Calculated properties

formula  method  remark  result
amorphous Al₂O₃ with a crystalline Ta₃Al metal gate, interfacial oxygen 4.5 nm⁻²  r2SCAN meta-GGA  a learned potential made the glass; this method failed its lab check  effective gate work function φ_m,eff 3.832 eV
amorphous ZrO₂ with a RuTi metal gate  r2SCAN meta-GGA  a learned potential made the glass; this method failed a lab check: effective work function on HfO₂  effective gate work function φ_m,eff 3.886 eV
NbTl on amorphous HfSiO4  r2SCAN meta-GGA  a learned potential made the glass; this method failed a lab check: effective work function on HfO₂  effective gate work function φ_m,eff 4.229 eV
AlPb on amorphous Al2O3  r2SCAN meta-GGA  a learned potential made the glass; this method failed a lab check: effective work function on HfO₂  effective gate work function φ_m,eff 3.742 eV
Ta on amorphous SiO2  r2SCAN meta-GGA  a learned potential made the glass  effective gate work function φ_m,eff 4.028 eV; Φ_m,vac (separated metal slab) 3.785 eV
amorphous HfO₂ with a PtRu metal gate  r2SCAN meta-GGA  a learned potential made the glass; this method failed a lab check: effective work function on HfO₂  effective gate work function φ_m,eff 4.768 eV
amorphous Al₂O₃ with a MoSr metal gate  r2SCAN meta-GGA  a learned potential made the glass; this method failed a lab check: effective work function on HfO₂  effective gate work function φ_m,eff 3.305 eV
amorphous ZrO₂ with a HfPt metal gate  r2SCAN meta-GGA  a learned potential made the glass; this method failed a lab check: effective work function on HfO₂  effective gate work function φ_m,eff 3.747 eV
amorphous HfO₂ with a Sn₃Y metal gate  r2SCAN meta-GGA  a learned potential made the glass; this method failed a lab check: effective work function on HfO₂  effective gate work function φ_m,eff 3.590 eV
amorphous ZrO₂ with a crystalline HfC metal gate, interfacial oxygen 4.5 nm⁻²  r2SCAN meta-GGA  a learned potential made the glass; this method failed its lab check  effective gate work function φ_m,eff 3.366 eV
largely disordered Tl on amorphous HfSiO4 with 2 O/nm² between them  r2SCAN meta-GGA  a learned potential made the glass; this method failed its lab check  effective gate work function φ_m,eff 4.900 eV
amorphous ZrO₂ with a crystalline Mo₃Be metal gate, interfacial oxygen 7 nm⁻²  r2SCAN meta-GGA  a learned potential made the glass; this method failed its lab check  effective gate work function φ_m,eff 4.408 eV
amorphous Al₂O₃ with a crystalline V₃MoN₄ metal gate, interfacial oxygen 2 nm⁻²  r2SCAN meta-GGA  a learned potential made the glass; this method failed its lab check  effective gate work function φ_m,eff 4.668 eV
amorphous Al₂O₃ with a CoTl metal gate  r2SCAN meta-GGA  a learned potential made the glass; this method failed a lab check: effective work function on HfO₂  effective gate work function φ_m,eff 3.889 eV
amorphous HfSiO₄ with a crystalline Ta₃Pt metal gate, interfacial oxygen 2 nm⁻²  r2SCAN meta-GGA  a learned potential made the glass; this method failed its lab check  effective gate work function φ_m,eff 4.244 eV
GaLu on amorphous Al2O3  r2SCAN meta-GGA  a learned potential made the glass; this method failed a lab check: effective work function on HfO₂  effective gate work function φ_m,eff 3.514 eV
amorphous HfO₂ with a Ni₃Fe metal gate  r2SCAN meta-GGA  a learned potential made the glass; this method failed a lab check: effective work function on HfO₂  effective gate work function φ_m,eff 4.283 eV
crystalline Nb3YC4 on amorphous HfSiO4  r2SCAN meta-GGA  a learned potential made the glass; this method failed its lab check  effective gate work function φ_m,eff 4.187 eV
amorphous Al₂O₃ with a crystalline W₃ZrC₄ metal gate, interfacial oxygen 4.5 nm⁻²  r2SCAN meta-GGA  a learned potential made the glass; this method failed its lab check  effective gate work function φ_m,eff 4.375 eV
amorphous Al₂O₃ with a crystalline TiN metal gate, interfacial oxygen 7 nm⁻²  r2SCAN meta-GGA  a learned potential made the glass; this method failed its lab check  effective gate work function φ_m,eff 5.658 eV
amorphous SiO₂ with a Tl₃Ni metal gate  r2SCAN meta-GGA  a learned potential made the glass  effective gate work function φ_m,eff 3.691 eV; Φ_m,vac (separated metal slab) 3.569 eV; unrelaxed work of separation 0.088 J/m2
largely disordered Ta3Ba on amorphous ZrO2 with 7 O/nm² between them  r2SCAN meta-GGA  a learned potential made the glass; this method failed its lab check  effective gate work function φ_m,eff 3.339 eV
amorphous ZrO₂ with a crystalline NbTc metal gate, interfacial oxygen 4.5 nm⁻²  r2SCAN meta-GGA  a learned potential made the glass; this method failed its lab check  effective gate work function φ_m,eff 4.082 eV
amorphous Al₂O₃ with a V₃Ru metal gate  r2SCAN meta-GGA  a learned potential made the glass; this method failed a lab check: effective work function on HfO₂  effective gate work function φ_m,eff 3.944 eV
amorphous HfO₂ with a largely disordered AlZr metal gate, interfacial oxygen 7 nm⁻²  r2SCAN meta-GGA  a learned potential made the glass; this method failed its lab check  effective gate work function φ_m,eff 3.464 eV
amorphous ZrO₂ with a crystalline Ta₃Re metal gate, interfacial oxygen 2 nm⁻²  r2SCAN meta-GGA  a learned potential made the glass; this method failed its lab check  effective gate work function φ_m,eff 3.607 eV
amorphous Al₂O₃ with a crystalline Hf₃Au metal gate  r2SCAN meta-GGA  a learned potential made the glass; this method failed its lab check  effective gate work function φ_m,eff 3.477 eV
amorphous Al₂O₃ with a largely disordered Al₃Au metal gate, interfacial oxygen 2 nm⁻²  r2SCAN meta-GGA  a learned potential made the glass; this method failed its lab check  effective gate work function φ_m,eff 3.671 eV
amorphous Al₂O₃ with a crystalline Ti₃NbN₄ metal gate, interfacial oxygen 2 nm⁻²  r2SCAN meta-GGA  a learned potential made the glass; this method failed its lab check  effective gate work function φ_m,eff 4.474 eV
amorphous HfO₂ with a largely disordered AlLu metal gate, interfacial oxygen 4.5 nm⁻²  r2SCAN meta-GGA  a learned potential made the glass; this method failed its lab check  effective gate work function φ_m,eff 3.355 eV
amorphous Al₂O₃ with a largely disordered CaHf metal gate, interfacial oxygen 4.5 nm⁻²  r2SCAN meta-GGA  a learned potential made the glass; this method failed its lab check  effective gate work function φ_m,eff 3.294 eV
amorphous Al₂O₃ with a crystalline Hf₃TiN₄ metal gate, interfacial oxygen 7 nm⁻²  r2SCAN meta-GGA  a learned potential made the glass; this method failed its lab check  effective gate work function φ_m,eff 4.628 eV